Simulation summary

Cu2HgCl4 (I-42m) | r2SCAN (remark: doubtful) | unit cell dimension c: 12.03 Å
Sn$_4$In$_3$Au (C2/m, monoclinic) | PBEsol (remark: doubtful: it relaxed to a cell whose proportions differ from the given one's by over 8%) | density of states within about 0.2 eV of the Fermi energy: 0.480 states/eV per atom
rock-salt NaBr (Fm-3m), +1.5% biaxial strain in the (001) plane | PBEsol | energy relative to the unstrained structure: 1.751 meV per atom | mean in-plane stress σ$_∥$ (positive = tensile): 0.691 GPa
InGa2AlSe6 (R3), -1.6% biaxial strain in the (0001) plane | PET-MAD-S 1.6 (machine-learned potential) | mean atomic volume: 21.8 Å³ per atom
GaInCu$_2$O$_4$ (P$\bar{3}$m1, trigonal) | r2SCAN | elastic stiffness c33: 427.5 GPa | elastic stiffness c44: 24.37 GPa | Poisson's ratio (Voigt–Reuss–Hill average): 0.361 | longitudinal sound speed in the polycrystalline material: 5.812 km/s | transverse acoustic velocity v$_T$ in polycrystalline form: 2.711 km/s | elastic Debye temperature θ$_D$: 394.1 K
Ni$_2$Pd$_2$Rh$_3$ (R3m, rhombohedral) | MACE-MPA-0 (machine-learned potential) | elastic stiffness c44: 83.35 GPa
LiVNBr (P-6m2), at 6 GPa | PBEsol | density of states within about 0.2 eV of the Fermi energy: 0.483 states/eV per atom | spin polarization near the Fermi level: -14.30 % | largest local magnetic moment (spin contribution): 0.701 μ_B
cubic aluminum phosphide, -1.6% (111) biaxial strain | GLLB-SC | theoretical band-gap energy: 2.63 eV [measured: unstrained AlP (zincblende, F-43m): band gap 2.45 eV (298 K, indirect)]